{"formula": "Ta3Si5", "sg": "P4/mmm", "case": "at 15 GPa", "xc": "DFT-PBEsol", "near-Fermi-level density of states (DOS, window half-width ≈ 0.2 eV) [states/eV per atom]": 0.741}